Task: estimate the PBEsol on r2SCAN+rVV10 geometries result for free-standing wz-GaN(10$\bar{1}$0) (bulk space group P6_3mc, thickness of 3 cation layers) (no adsorbates) (remark: not checked against measurements).
Answer: γ$_{surf}$ (mean of both faces) 1.7 J m-2, formation energy E$_f$ with respect to bulk wurtzite (P63mc) 599.0 meV per cation and absolute electrostatic potential energy difference between the vacuum regions on either side of the slab 0.00 eV

Task: estimate the HSE result for the complex formed by O-site N and a H interstitial (N$_\text{O}$–H$_\text{i}$) in baddeleyite (zirconium dioxide) (charge +1, spin 1/2, on the O site with 3 Zr at a mean 2.09 Å, about C1 symmetry, nucleus: O with 3 Zr at 2.06 to 2.16 Å, 2.64 Å from the atom with the most spin) (remark: this charge is never the stable one).
Answer: ¹⁷O principal hyperfine coupling constant (smallest in magnitude) -6.94 MHz, intermediate-magnitude principal value of the ¹⁷O hyperfine tensor -7.29 MHz, oxygen-17 hyperfine interaction tensor eigenvalue farthest from zero -48.9 MHz and core contribution to the ¹⁷O Fermi contact term 11.7 MHz

Q: What does GGA-PBEsol give for one adsorbed W atom on an Cu(110) substrate (remark: the same calculation in r2SCAN+rVV10 missed its lab check on metal adatoms; the adatom is metastable, as it's lower once it enters or rearranges the surface; functionals disagree on its spin)?
A: The atomic adsorption energy with respect to the isolated atom (negative means binding) is -4.842 eV.

Q: What does optB88-vdW//rev-vdW-DF2 give for Ta((CH3)3CN)(NH) adsorbed on N-terminated ε-TaN(10-11) (remark: the same calculation in rev-vdW-DF2 missed its lab check)?
A: The formation energy referenced to solid Ta and gas-phase CH$_4$, NH$_3$ and H$_2$ is -0.25 eV.

Task: estimate the RPBE result for ZnO (zinc oxide) (P6$_3$mc) (wurtzite phase, under pure shear stress on the (11$\bar{2}$0) plane in the [0001] direction) (remark: the same calculation in r2SCAN missed its lab check; in r2SCAN an instability sets in before the peak).
Answer: ideal shear strength τ$_{max}$ (first peak of true stress vs. strain) 10.7 GPa

Task: estimate the a collision-limit estimate on CCSD(T)//PBE0-D3(BJ) with Lindemann falloff result for the gas-phase reaction Al(CH2CHCH2)(C2H5)2 → Al(C2H5)2 + CH2CHCH2 (remark: not checked against measurements; the program warned about an electronic state).
Answer: upper-limit log10 k (k in s⁻¹) at 300 °C with 100 Pa of N$_2$ as bath gas -6.9

Q: What does r²SCAN give for an In atom (neighbours O at 2.02, 2.08, 2.12, 2.13 and 2.15 Å; nearest metal In at 3.12 Å) in amorphous InGaZnO_x (In/Ga/Zn molar ratio 2/1/1) (quenched sample no. 7, free of defects) (remark: not checked against measurements; a learned potential made the glass)?
A: The initial-state In 1s core-level shift (CLS) from the mean In binding energy in the defect-free film is -0.15 eV.

Q: What does one-shot HSE06 on r2SCAN+rVV10 orbitals and geometries give for a free-standing ($\bar{1}$11) slab of monoclinic (P21/c) Hf$_{0.5}$Zr$_{0.5}$O$_2$ with 5 cation layers (Hf and Zr occupying alternate planes, -3% equibiaxial strain, adsorbate-free) (remark: not checked against measurements)?
A: The γ$_{surf}$ (mean of both faces, relative to the equally strained crystal) is 1.0 J m-2, the E − E$_{bulk}$(monoclinic P21/c, unstrained) is 343.7 meV per cation and the parent-crystal energy at the film's strain, referenced to the bulk monoclinic P21/c phase at zero strain is 96.2 meV per cation.

Task: estimate the r²SCAN result for an In atom (bonded to 5 O at 2.09 to 2.24 Å) in amorphous InGaZnO_x (In/Ga/Zn molar ratio 3/1/2) (quenched sample no. 2, free of defects) (remark: such values missed their lab check, which had only other elements; a learned potential made the glass).
Answer: nuclear quadrupole interaction constant C_Q(¹¹⁵In) 189 MHz and electric field gradient asymmetry parameter 0.75

Task: estimate the r²SCAN result for an O atom (bonded to 2 In and 1 Zn; 3.90 Å from the defect) at interstitial H (charge -1; as a hydroxyl; nearest metals In at 2.5 Å, Zn at 2.6 Å, In at 2.7 Å, In at 2.9 Å and In at 2.9 Å) in amorphous In-Zn oxide (In:Zn = 2:1) (remark: such values missed their lab check; a learned potential made the glass; it may ionize in a larger cell; metals trap two of the electrons, and in HSE06 such forms are almost never as stable as charge +1; includes a lasting rearrangement of the glass).
Answer: C_Q(¹⁷O) 5.42 MHz and electric field gradient asymmetry parameter 0.17

Task: estimate the a collision-limit estimate on r2SCAN-D4//PBE0-D3(BJ) result for the gas-phase reaction GaCl3(NH3) → GaCl3 + NH3 (remark: not checked against measurements).
Answer: log₁₀ of the upper-bound high-pressure-limit rate coefficient in s⁻¹ at 200 °C 2.9, log₁₀ of the upper-bound high-pressure-limit rate coefficient in s⁻¹ at 300 °C 5.4 and log₁₀ of the upper-bound high-pressure-limit rate coefficient in s⁻¹ at 400 °C 7.1

Task: estimate the transition-state theory on ωB97M-V//r2SCAN+rVV10 result for the reaction Hf(MeCp)2Me(OMe) → Hf(MeCp)2(OMe)* + Me* (Hf(MeCp)2Me(OMe) = methoxo(methyl)bis(methylcyclopentadienyl)hafnium) on amorphous Al$_2$O$_3$ surface with an OH density of 7.2 nm⁻² (2.22 nm² slab cell, gas phase at 10 Pa) (remark: r2SCAN+rVV10 missed its lab check on sticking probabilities; includes a rearrangement of the surface; one patch of a glass that a learned potential made; other bonds change too; the product can fall back, so it assumes a further step that takes 1 s; the slab has a lower form; with estimated vibrations).
Answer: log10(r$_{net}$ / s⁻¹) per site at 150 °C, competing reactions neglected -8.3, log10(r$_{net}$ / s⁻¹) per site at 250 °C, competing reactions neglected -10.3, log10(r$_{net}$ / s⁻¹) per site at 350 °C, competing reactions neglected -11.7 and log10(r$_{net}$ / s⁻¹) per site at 450 °C, competing reactions neglected -12.6

Q: What does ωB97M-V//ωB97X-D3(BJ) give for gaseous ReO3(OH) (name: hydroxotrioxorhenium)?
A: The change in cation energy upon geometry optimization from the neutral structure is -0.42 eV and the E(anion//anion) − E(anion//neutral) is -0.79 eV.

Task: estimate the HSE06-D3(BJ)//r2SCAN+rVV10 result for the etch step F2(g) → F (on a further Si and a further Si) + F (on the site's neighbour Si), with the surface's Si-Si parted (the first reaction of F2 near the Si-Si back bond of (*Si)2(*SiH)SiH; biaxially strained by +2%) on H/Si(100)-(2×1) with H-Si-Si-H dimers (1.23 nm² surface cell) (remark: its k-points omit Γ, so the gap may be too wide).
Answer: calculated gap between the highest occupied and lowest unoccupied levels of the thin slab before reaction, including surface states 2.08 eV, HOMO level of the slab before the etch step (E$_{vac}$ = 0) -5.67 eV, vacuum-aligned LUMO level of the starting slab -3.59 eV and calculated bandgap of the thin slab with surface states in the adsorbed-product configuration 1.68 eV

Task: estimate the r2SCAN + T-matrix and Boltzmann transport result for C-site Ti (Ti$_\text{C}$) in 3C-silicon carbide (F$\bar{4}$3m) (charge state +2, Ti relaxed off-center, resembling an interstitial–vacancy pair, free-carrier scattering neglected) (remark: this method missed its lab check on dopants that give free carriers; the defect's scattering is probably a little low; may not be converged in the phonon mesh; rough, as it's largely extrapolated to long waves).
Answer: 300 K lattice thermal conductivity at a defect density of 1E21 cm-3 77.6 W/(m K)

Task: estimate the GGA-PBEsol result for K6ZnBi5 (Pmmn) (r2SCAN structure, axes a < c < b) (remark: without dispersion, so weakly bound layers or chains may lie too far apart; its Fermi surface is small, so slight doping could change this greatly).
Answer: Sharvin conductance per unit area through the (001) plane 0.00509 ×10¹⁵ S/m², Sharvin conductance per unit area through the (100) plane 0.0935 ×10¹⁵ S/m², Sharvin conductance per unit area through the (010) plane 0.00727 ×10¹⁵ S/m², Sharvin conductance per unit area through the (110) plane 0.0880 ×10¹⁵ S/m², Sharvin conductance per unit area through the (101) plane 0.0844 ×10¹⁵ S/m² and Sharvin conductance per unit area through the (011) plane 0.00654 ×10¹⁵ S/m²

Q: What does HSE06 on r2SCAN+rVV10 geometries give for Zn/Zr co-substituted AlN in the layered hexagonal phase, kept flat, with cation-site fractions of 4.17% and 4.17%, respectively (zero external stress, random alloy modelled by one Al$_{44}$Zn$_2$Zr$_2$N$_{48}$ SQS) (remark: not checked against measurements)?
A: The VBM relative to wurtzite, aligned at the anions is 0.88 eV and the CBM offset from the wurtzite phase with alignment at the anions is -0.01 eV.

Task: estimate the HSE result for an O atom (bonded to 3 Hf at 2.06 to 2.16 Å; 3.5 Å from the defect's centre; 3.1 Å into the monoclinic HfO2 from the interface) at an O vacancy with added 2 H (charge +2; 0.9 Å into the monoclinic HfO2 from the interface) in a stack of m-HfO$_2$(001)/a-SiO$_2$ heterostructure (remark: one small model of the interface).
Answer: ground-state O partial charge from intrinsic atomic orbitals -0.76 e

Q: What does detailed balance with unit sticking on r2SCAN+rVV10//rev-vdW-DF2 give for atomic chlorine adsorbed on Si-terminated NiSi$_2$(111) (remark: the same calculation in rev-vdW-DF2 missed its lab check on binding energies)?
A: The log₁₀ of the desorption rate coefficient in s⁻¹ at 200 °C is -24.6, the log₁₀ of the desorption rate coefficient in s⁻¹ at 300 °C is -17.9 and the log₁₀ of the desorption rate coefficient in s⁻¹ at 400 °C is -13.1.

Task: estimate the DD-r2SCAN result for the Ga self-interstitial (Ga$_\text{i}$) in InGaZnO$_4$ (IGZO) (P2/m) (ordered-cation model, N↑ − N↓ equivalent to 1 μB at q = +2 and 0 μB at q = +1, q = +2 not in its lowest-energy configuration but a metastable one) (remark: one charge is never the lowest (negative U); the same atoms are lower as another defect; such values missed their lab check).
Answer: Franck–Condon shift d$_{FC}$ in charge state +2, from the geometry of charge state +1 0.97 eV, Huang–Rhys S of the final charge state +2 after a vertical transition at the geometry of charge state +1 19, ħω_eff, charge state q = +2, along the +2/+1 configuration coordinate 46 meV, Franck–Condon shift d$_{FC}$ in charge state +1, from the geometry of charge state +2 0.76 eV, Huang–Rhys S of the final charge state +1 after a vertical transition at the geometry of charge state +2 15 and ħω_eff, charge state q = +1, along the +2/+1 configuration coordinate 43 meV

Q: What does ωB97M-V with measured sublimation enthalpies give for the reaction Ir(C2H4)2Cp(g) + 19/2 H2(g) → Ir(s) + C2H4(g) + 7 CH4(g) (remark: this method missed its lab check)?
A: The heat of reaction at 298 K (ΔH) is -7.61 eV.

Q: What does rev-vdW-DF2//r2SCAN+rVV10 give for the reaction [C2H3O2]* + Ru(dmpd)2 → dmpd* + [C2H3O2]Ru(dmpd) (Ru(dmpd)2 = bis(2,4-dimethylpentadienyl)ruthenium) at a full inhibitor layer of acetic acid (bound by AcOH + OH* → C2H3O2* + H2O; 3.4 per nm²) on amorphous SiO2 with 4.1 OH per nm² (1.45 nm² cell) (remark: not checked against measurements; one patch of a glass that a learned potential made; the by-product is still bonded; the slab has a lower form)?
A: The reaction energy ΔE$_r$ from isolated reactants to the intermediate before by-product release is 0.19 eV.

Task: estimate the r²SCAN result for the (1 1 0) facet of NbC (niobium monocarbide) (Fm$\bar{3}$m) (slab thickness 15.8 Å, 1×1 surface unit cell, geometry optimized, interplanar distance at the cut 1.58 Å, mixed Nb/C termination on both faces, C at depth 1.53 Å from the uppermost atom) (remark: may depend on the slab's thickness; r2SCAN probably overstates the clean faces' magnetism).
Answer: vertical shift from the bulk lattice site (positive towards the vacuum) 0.05 Å, in-plane displacement from the bulk position 0.00 Å, Bader effective charge Q -1.80 e and minimum C-Nb distance 2.084 Å

Q: What does ωB97X-D3(BJ) give for gaseous AlMe2(NCO)⁻ (doublet, anion of: (isocyanato)dimethylaluminium)?
A: The charge on the Al atom from Hirshfeld population analysis (HPA) is 0.18 e, the Hirshfeld partial charge on each Me ligand is -0.33 e, the Hirshfeld charge on the isocyanato ligand is -0.51 e, the Hirshfeld atomic spin population of aluminum is 0.75, the Hirshfeld spin population of each methyl group bound to the central atom is 0.09 and the Hirshfeld spin population on the isocyanato ligand is 0.07.

Q: What does optB88-vdW//rev-vdW-DF2 give for Co(CO)(NO)* → Co(NO)* + CO* on Co(0001) (remark: this method puts whole depositions too far uphill; a ligand is bound by another atom than usual)?
A: The ΔE$_r$ (each adsorbed species calculated separately) is 0.19 eV.

Q: What does optB88-vdW//rev-vdW-DF2 give for CH$_3$N(CH$_3$)NH* → N(CH$_3$)$_2$* + NH* on N/Ti-terminated TiN(100) (remark: not checked against measurements)?
A: The ΔE$_r$ (each adsorbed species calculated separately) is -0.56 eV.

Q: What does r²SCAN give for the Ni vacancy on Ni/Si-terminated δ-Ni2Si(001) (lowest-energy termination, no surface reconstruction) (remark: this method missed its lab check on pure metals' adatoms; a lower path may exist; a lower form of the defect may exist; this ideal face wouldn't be stable in equilibrium)?
A: The hopping barrier across [010] is 1.76 eV and the E$_a$ of diffusion ⊥ [010], formation energy included, stoichiometric crystal at 300 °C is 2.22 eV.

Task: estimate the ωB97M-V/SMD//B3LYP-D4 result for the second transition state in the aqueous cleavage of the Si-N bond of Si(NH2)2F-NHSiH3 (a cluster model of silicon nitride) by water (helped by acetic acid) (3 further explicit waters, etchant at 1 mol/L, associative path; at this point: H transfer).
Answer: Wiberg bond index of the Si–N bond to the leaving group 0.77, intrinsic atomic orbital (IAO) charge on the Si center 1.80 e and partial charge on the leaving nitrogen from intrinsic atomic orbital analysis -1.18 e

Q: What does HSE06 ΔSCF on r2SCAN geometries give for the Hf self-interstitial (Hf$_\text{i}$) in monoclinic hafnia (P2$_1$/c) (charge +4, atom: Hf with 7 O at 1.97 to 2.43 Å and 1 Hf at 2.67 Å, part of the defect) (remark: such values missed their lab check, which had only other elements; the frozen core may make Hf's shifts 10 to 20% too large)?
A: The Hf 4f XPS chemical shift relative to the defect-free host is 0.70 eV.

Task: estimate the rev-vdW-DF2 result for the reaction Ti(C6H6)2(g) + Si2Cl6(g) + 3 H2(g) → TiSi2(s) + 2 C6H6(g) + 6 HCl(g) (remark: this method missed its lab check, putting depositions too far uphill).
Answer: electronic energy of reaction 2.78 eV, ΔG$_{rxn}$ (200 °C, each gas at 1 bar) 0.69 eV, ΔG$_{rxn}$ (300 °C, each gas at 1 bar) 0.26 eV and ΔG$_{rxn}$ (400 °C, each gas at 1 bar) -0.17 eV

Q: What does rev-vdW-DF2 give for CHCHC on the Sc/Si-terminated ScSi(010) surface (c < a < b setting) (remark: this method missed its lab check)?
A: The formation energy referenced to gas-phase CH$_4$ and H$_2$ is 3.44 eV.

Task: estimate the r²SCAN result for yttrium-doped Hf$_{0.5}$Zr$_{0.5}$O$_2$ in the polar Pca2_1 phase, Y on 6.25% of cation sites with compensating V_O on 1.56% of O sites (film orientation (111), biaxial strain -2%, alloy model: one Hf$_{15}$Zr$_{15}$Y$_2$O$_{63}$ SQS, domain state: single, tensor axes: 1 = long axis, 3 = P direction from the fluorite reference) (remark: not checked against measurements).
Answer: elastic stiffness C$_{44}$ 86 GPa, elastic stiffness C$_{55}$ 83 GPa and elastic stiffness C$_{66}$ 121 GPa